Computed values

ferroelectric orthorhombic HfO$_2$, F-Sc pair (F$_\text{O}$–Sc$_\text{Hf}$), charge -1, spin 1/2, on the O site with 3 Hf at a mean 2.10 Å, about C1 symmetry, nucleus: Hf with 7 O at 2.04 to 2.26 Å, 3.25 Å from the atom with the most spin by r2SCAN on HSE06 geometries (remark: this charge is never the stable one; the electron may be partly the host's own) -> atomic spin population (Voronoi partitioning) 0.225 electrons